Computed values

When the reaction EtOH → OEt* + H* (by O-H scission; EtOH = ethanol) on Cu₂O(100) with 5.6 bridging OH/nm² (model of native copper oxide) (A = 1.43 nm², P = 10 Pa) is calculated with transition-state theory on HSE06-D3(BJ)//r2SCAN+rVV10 (remark: r2SCAN+rVV10 missed its lab check on sticking probabilities; the product can fall back, so it assumes a further step that takes 1 s; with estimated vibrations), the log10 of net reaction events per site per second at 150 °C, disregarding competing reactions is -4.7, the log10 of net reaction events per site per second at 250 °C, disregarding competing reactions is -6.4, the log10 of net reaction events per site per second at 350 °C, disregarding competing reactions is -7.6 and the log10 of net reaction events per site per second at 450 °C, disregarding competing reactions is -8.4.
We ran r2SCAN-D4//ωB97X-D3(BJ) on the gas-phase reaction MoOF4 + C6H5OH → MoO(OC6H5)F3 + HF (second reactant: a molecular model of a phenolic hydroxyl; surface modeled: an oxidised carbon mask, or a resist) (remark: not checked against measurements) and found that its enthalpy of activation at 298 K (singlet pathway, from separated reactants) is 10.4 kJ mol⁻¹.
We ran r2SCAN+rVV10 on pseudomorphic Rh/Pt(100) (1 monolayer) and found that its work function is 5.09 eV, its nearest-neighbor distance from the first layer to substrate Pt is 2.68 angstrom, its average Bader charge of the first-layer atoms is 0.09 e, its absolute Hirshfeld spin moment per atom of the top layer is 1.16 Bohr magnetons and its first moment of the top layer's d-projected DOS relative to EF is -1.70 eV.
When the reaction Mo(NH)F3* + H* → Mo(NH)F2* + HF* on Mo/N-terminated β-Mo2N(001) is calculated with RPBE//rev-vdW-DF2 (remark: this method puts whole depositions too far uphill), the ΔE_rxn (species adsorbed separately) is 1.53 eV.
When Pca2₁ ZrO₂ with 9.38% Mg on cation sites, compensated by vacancies on 4.69% of O sites (zero pressure, single Zr₂₉Mg₃O₆₁ SQS realization, uniform (no nucleation or domain walls) switching via Pbcm with through-plane O displacement past the cations) is calculated with r2SCAN+rVV10 (remark: this method missed its lab check; a more distorted form of the stress-free polar phase is lower; real films switch at far lower fields), the theoretical intrinsic coercivity from the steepest slope of the polarization-reversal path, forward is 16.2 MV/cm and the Ec,int from the path's maximum slope, backward direction is 11.7 MV/cm.
We ran transition-state theory on rev-vdW-DF2//r2SCAN+rVV10 on the reaction Ru(tmm)(CO)2* + H2 → Ru(tmm)(CO)2(H2) (which leaves the surface) on amorphous Si3N4 with 4.3 NH2 and 4.3 NH per nm², carrying the product of Ru(tmm)(CO)3 → Ru(tmm)(CO)2* + CO (A = 1.16 nm², P = 10 Pa) (remark: not checked against measurements; a higher saddle may lie on the way; its edge-sharing tetrahedra may be unusually reactive; one patch of a glass that a learned potential made; the slab has a lower form) and found that its activation energy of the reaction from the adsorbed state, from the local Arrhenius slope at 250 °C is 0.93 eV, its log10 of the surface reaction rate constant relative to the adsorbed state, k in s⁻¹, T = 250 °C is 3.8, its log10 of the rate constant of the reverse reaction in s⁻¹ at 250 °C is 7.2 and its log10 of the reaction probability per surface collision at 250 °C is -9.3.
When fragmentation of a free Ga(AsH₃) molecule into AsH₃⁺ + Ga⁻ by inelastic electron scattering is calculated with ωB97M-V//ωB97X-D3(BJ) (remark: not checked against measurements; an atom's spin-orbit lowering may be too small), the thermochemical threshold at 0 K is 9.62 eV.
We ran r2SCAN on r2SCAN+rVV10 geometries on the reaction B-C + H2 → B-H + H-C of one molecule with one B-C bond in amorphous SiBCN network in which 8% of the atoms are hydrogen (simulation cell Si₂₈B₂₄N₅₄C₈H₁₀) (scissile bond 1.72 Å, one site picked for a low-lying TS, B reaction center bound to 1 N and 2 C, departing C bound to 4 B at 87°, 109° and 119° from the scissile bond) (remark: not checked against measurements; the glass is a bond-switching model; this glass's gap and easiest reactions may be those of defects) and found that its ΔE(free molecule + empty glass → pre-reaction complex) is -0.06 eV.
When polar orthorhombic (Pca21) HfO2 with Al on 18.8% of the cation sites and compensating vacancies on 4.69% of the O sites (stress-free, one quasi-random Hf26Al6O61 cell, lowest unconstrained path found for polarization reversal in 32 formula units) is calculated with HSE06 on r2SCAN+rVV10 geometries (remark: the polar phase is strongly distorted), the calculated energy band gap (at the transition state) is 5.65 eV.
When one impact of a neutral 50 eV Ar atom on initially clean buckled-dimer Si(100)-p(2×2) with 13.5 F atoms added per nm² (incident at 75° from the normal, on a line that passes 1.42 Å from F 0.9 Å above the top and 1.69 Å from F 0.3 Å above the top, slab at 0 K, at the moment of the greatest force on the projectile) is calculated with RPBE on r2SCAN geometries (remark: not checked against measurements; one trajectory, not a mean), the potential energy U, with U = 0 for the slab at rest and the projectile infinitely far away is 4.48 eV.
When layered hexagonal Ga₀.₇₅Sc₀.₂₅N alloyed with In (8.33% of the cation sublattice), flat layers imposed (fully relaxed, single Ga₃₂Sc₁₂In₄N₄₈ SQS) is calculated with LDA (remark: not checked against measurements), the cell length a is 3.421 angstrom and the c lattice parameter is 4.557 angstrom.
When gaseous TiF4(PH3)⁻ (doublet, in loosely held pieces, anion of: tetrafluoro(phosphine)titanium) is calculated with ωB97X-D3(BJ), the zero point energy (ZPE) is 0.904 eV.